Computed values

Li₅TaO₅ in C2/m, monoclinic, temperature: 300, mass of: Li, mass: 1.0 by Boltzmann equation in r2SCAN, with Li's mass set to 1 → average lattice thermal conductivity at 300 K (BTE, r2SCAN) with the atomic mass of one element changed 10.42 W m-1 K-1, largest principal value of the r2SCAN BTE lattice thermal conductivity tensor at 300 K with the mass of one element artificially altered 16.80 W m-1 K-1, smallest principal component of the lattice thermal conductivity tensor at 300 K from the Boltzmann transport equation with r²SCAN and a modified mass for one element 6.97 W m-1 K-1, r2SCAN-BTE phonon thermal conductivity anisotropy factor (highest/lowest direction) at 300 K after changing the atomic mass of one element 2.41, κ_lat (avg., isotopically pure, 300 K, r2SCAN-BTE, mass of one element modified) 10.43 W m-1 K-1, mean relative phonon linewidth at 300 K (BTE, r2SCAN, one element's mass changed) 3.98 %
stannite Cu2HgGeTe4 in I-42m, temperature: 300, grain: 20, mass of: Hg, mass: 9.0 by Boltzmann equation in r2SCAN+rVV10, with Hg's mass set to 9 (remark: without scattering by electrons) → average lattice thermal conductivity at 300 K (BTE, r2SCAN) with the atomic mass of one element changed 5.71 W m-1 K-1, largest principal value of the r2SCAN BTE lattice thermal conductivity tensor at 300 K with the mass of one element artificially altered 6.19 W m-1 K-1, smallest principal component of the lattice thermal conductivity tensor at 300 K from the Boltzmann transport equation with r²SCAN and a modified mass for one element 4.76 W m-1 K-1, r2SCAN-BTE phonon thermal conductivity anisotropy factor (highest/lowest direction) at 300 K after changing the atomic mass of one element 1.30, κ_lat (avg., isotopically pure, 300 K, r2SCAN-BTE, mass of one element modified) 5.82 W m-1 K-1, BTE-calculated LTC along the a axis at 300 K using r2SCAN with one element assigned a different mass 6.19 W m-1 K-1
KLaSe₂ in R-3m, rhombohedral, temperature: 300, mass of: K, mass: 204.4 by Boltzmann equation in r2SCAN, with K's mass set to 204.4 → average lattice thermal conductivity at 300 K (BTE, r2SCAN) with the atomic mass of one element changed 2.00 W m-1 K-1, largest principal value of the r2SCAN BTE lattice thermal conductivity tensor at 300 K with the mass of one element artificially altered 2.33 W m-1 K-1, smallest principal component of the lattice thermal conductivity tensor at 300 K from the Boltzmann transport equation with r²SCAN and a modified mass for one element 1.36 W m-1 K-1, r2SCAN-BTE phonon thermal conductivity anisotropy factor (highest/lowest direction) at 300 K after changing the atomic mass of one element 1.71, κ_lat (avg., isotopically pure, 300 K, r2SCAN-BTE, mass of one element modified) 2.03 W m-1 K-1, mean relative phonon linewidth at 300 K (BTE, r2SCAN, one element's mass changed) 2.08 %
ScGaO₃ in P6₃cm, hexagonal, temperature: 300, mass of: Sc, mass: 88.9 by Boltzmann equation in r2SCAN, with Sc's mass set to 88.9 → average lattice thermal conductivity at 300 K (BTE, r2SCAN) with the atomic mass of one element changed 11.63 W m-1 K-1, largest principal value of the r2SCAN BTE lattice thermal conductivity tensor at 300 K with the mass of one element artificially altered 12.50 W m-1 K-1, smallest principal component of the lattice thermal conductivity tensor at 300 K from the Boltzmann transport equation with r²SCAN and a modified mass for one element 11.20 W m-1 K-1, r2SCAN-BTE phonon thermal conductivity anisotropy factor (highest/lowest direction) at 300 K after changing the atomic mass of one element 1.12, κ_lat (avg., isotopically pure, 300 K, r2SCAN-BTE, mass of one element modified) 11.66 W m-1 K-1, mean relative phonon linewidth at 300 K (BTE, r2SCAN, one element's mass changed) 2.13 %
liberite (Li₂BeSiO₄), temperature: 300, mass of: Be, mass: 40.0 by Boltzmann equation in r2SCAN, with Be's mass set to 40 → average lattice thermal conductivity at 300 K (BTE, r2SCAN) with the atomic mass of one element changed 23.49 W m-1 K-1, largest principal value of the r2SCAN BTE lattice thermal conductivity tensor at 300 K with the mass of one element artificially altered 24.70 W m-1 K-1, smallest principal component of the lattice thermal conductivity tensor at 300 K from the Boltzmann transport equation with r²SCAN and a modified mass for one element 22.07 W m-1 K-1, r2SCAN-BTE phonon thermal conductivity anisotropy factor (highest/lowest direction) at 300 K after changing the atomic mass of one element 1.12, κ_lat (avg., isotopically pure, 300 K, r2SCAN-BTE, mass of one element modified) 23.70 W m-1 K-1, mean relative phonon linewidth at 300 K (BTE, r2SCAN, one element's mass changed) 0.80 %
double perovskite LiLa₂NbO₆, temperature: 300, mass of: Li, mass: 1.0 by Boltzmann equation in r2SCAN, with Li's mass set to 1 → average lattice thermal conductivity at 300 K (BTE, r2SCAN) with the atomic mass of one element changed 2.45 W m-1 K-1, largest principal value of the r2SCAN BTE lattice thermal conductivity tensor at 300 K with the mass of one element artificially altered 2.83 W m-1 K-1, smallest principal component of the lattice thermal conductivity tensor at 300 K from the Boltzmann transport equation with r²SCAN and a modified mass for one element 1.91 W m-1 K-1, r2SCAN-BTE phonon thermal conductivity anisotropy factor (highest/lowest direction) at 300 K after changing the atomic mass of one element 1.48, κ_lat (avg., isotopically pure, 300 K, r2SCAN-BTE, mass of one element modified) 2.45 W m-1 K-1, mean relative phonon linewidth at 300 K (BTE, r2SCAN, one element's mass changed) 4.80 %
zinc-blende BePo, temperature: 300, mass of: Be, mass: 24.0 by Boltzmann equation in r2SCAN+rVV10, with Be's mass set to 24 → average lattice thermal conductivity at 300 K (BTE, r2SCAN) with the atomic mass of one element changed 84.19 W m-1 K-1, largest principal value of the r2SCAN BTE lattice thermal conductivity tensor at 300 K with the mass of one element artificially altered 84.19 W m-1 K-1, smallest principal component of the lattice thermal conductivity tensor at 300 K from the Boltzmann transport equation with r²SCAN and a modified mass for one element 84.19 W m-1 K-1, r2SCAN-BTE phonon thermal conductivity anisotropy factor (highest/lowest direction) at 300 K after changing the atomic mass of one element 1.00, κ_lat (avg., isotopically pure, 300 K, r2SCAN-BTE, mass of one element modified) 84.19 W m-1 K-1, mean relative phonon linewidth at 300 K (BTE, r2SCAN, one element's mass changed) 0.19 %
delafossite CuScO₂ in R-3m, rhombohedral, temperature: 300, mass of: Cu, mass: 32.0 by Boltzmann equation in r2SCAN, with Cu's mass set to 32 → average lattice thermal conductivity at 300 K (BTE, r2SCAN) with the atomic mass of one element changed 26.33 W m-1 K-1, largest principal value of the r2SCAN BTE lattice thermal conductivity tensor at 300 K with the mass of one element artificially altered 33.26 W m-1 K-1, smallest principal component of the lattice thermal conductivity tensor at 300 K from the Boltzmann transport equation with r²SCAN and a modified mass for one element 22.86 W m-1 K-1, r2SCAN-BTE phonon thermal conductivity anisotropy factor (highest/lowest direction) at 300 K after changing the atomic mass of one element 1.46, κ_lat (avg., isotopically pure, 300 K, r2SCAN-BTE, mass of one element modified) 26.63 W m-1 K-1, mean relative phonon linewidth at 300 K (BTE, r2SCAN, one element's mass changed) 1.68 %
Cu₂HgSiTe₂Se₂ in Fmm2, orthorhombic, temperature: 300, mass of: Hg, mass: 112.4 by Boltzmann equation in r2SCAN+rVV10, with Hg's mass set to 112.4 → average lattice thermal conductivity at 300 K (BTE, r2SCAN) with the atomic mass of one element changed 1.10 W m-1 K-1, largest principal value of the r2SCAN BTE lattice thermal conductivity tensor at 300 K with the mass of one element artificially altered 1.31 W m-1 K-1, smallest principal component of the lattice thermal conductivity tensor at 300 K from the Boltzmann transport equation with r²SCAN and a modified mass for one element 0.87 W m-1 K-1, r2SCAN-BTE phonon thermal conductivity anisotropy factor (highest/lowest direction) at 300 K after changing the atomic mass of one element 1.49, κ_lat (avg., isotopically pure, 300 K, r2SCAN-BTE, mass of one element modified) 1.11 W m-1 K-1, mean relative phonon linewidth at 300 K (BTE, r2SCAN, one element's mass changed) 4.58 %
CuMgInTe₃ in Cc, monoclinic, temperature: 300, grain: 20, mass of: Mg, mass: 89.0 by Boltzmann equation in r2SCAN, with Mg's mass set to 89 → average lattice thermal conductivity at 300 K (BTE, r2SCAN) with the atomic mass of one element changed 5.05 W m-1 K-1, largest principal value of the r2SCAN BTE lattice thermal conductivity tensor at 300 K with the mass of one element artificially altered 5.32 W m-1 K-1, smallest principal component of the lattice thermal conductivity tensor at 300 K from the Boltzmann transport equation with r²SCAN and a modified mass for one element 4.69 W m-1 K-1, r2SCAN-BTE phonon thermal conductivity anisotropy factor (highest/lowest direction) at 300 K after changing the atomic mass of one element 1.13, κ_lat (avg., isotopically pure, 300 K, r2SCAN-BTE, mass of one element modified) 5.11 W m-1 K-1, mean relative phonon linewidth at 300 K (BTE, r2SCAN, one element's mass changed) 1.49 %
KIrSe₂ in R-3m, rhombohedral, temperature: 300, mass of: K, mass: 133.0 by Boltzmann equation in r2SCAN, with K's mass set to 133 → average lattice thermal conductivity at 300 K (BTE, r2SCAN) with the atomic mass of one element changed 5.70 W m-1 K-1, largest principal value of the r2SCAN BTE lattice thermal conductivity tensor at 300 K with the mass of one element artificially altered 7.60 W m-1 K-1, smallest principal component of the lattice thermal conductivity tensor at 300 K from the Boltzmann transport equation with r²SCAN and a modified mass for one element 1.89 W m-1 K-1, r2SCAN-BTE phonon thermal conductivity anisotropy factor (highest/lowest direction) at 300 K after changing the atomic mass of one element 4.01, κ_lat (avg., isotopically pure, 300 K, r2SCAN-BTE, mass of one element modified) 5.91 W m-1 K-1, mean relative phonon linewidth at 300 K (BTE, r2SCAN, one element's mass changed) 0.78 %
orthorhombic GeS, temperature: 300, mass of: S, mass: 79.0 by Boltzmann equation in r2SCAN+D4, with S's mass set to 79 → average lattice thermal conductivity at 300 K (BTE, r2SCAN) with the atomic mass of one element changed 5.21 W m-1 K-1, largest principal value of the r2SCAN BTE lattice thermal conductivity tensor at 300 K with the mass of one element artificially altered 10.12 W m-1 K-1, smallest principal component of the lattice thermal conductivity tensor at 300 K from the Boltzmann transport equation with r²SCAN and a modified mass for one element 1.51 W m-1 K-1, r2SCAN-BTE phonon thermal conductivity anisotropy factor (highest/lowest direction) at 300 K after changing the atomic mass of one element 6.70, κ_lat (avg., isotopically pure, 300 K, r2SCAN-BTE, mass of one element modified) 5.35 W m-1 K-1, mean relative phonon linewidth at 300 K (BTE, r2SCAN, one element's mass changed) 1.10 %